Computed values

r²SCAN predicts that cubic YB6 (yttrium hexaboride) (Pm-3m, cubic) has an average QTAIM charge of Y of 1.93 e and an average QTAIM charge of B of -0.32 e. r²SCAN gives trigonal ordered Hf0.25Zr0.75As (P3m1, trigonal) an average QTAIM charge of Hf of 1.71 e, an average QTAIM charge of Zr of 1.64 e and an average QTAIM charge of As of -1.66 e. r2SCAN+rVV10 gives monoclinic K2NdPmTe4 (P2/m, monoclinic) an average QTAIM charge of K of 0.79 e, an average QTAIM charge of Nd of 1.78 e, an average QTAIM charge of Pm of 1.78 e and an average QTAIM charge of Te of -1.29 e. r²SCAN predicts that tetragonal Sc2Fe3Si5 (P4/mnc, tetragonal) has an average QTAIM charge of Sc of 1.55 e, an average QTAIM charge of Fe of -0.55 e and an average QTAIM charge of Si of -0.29 e.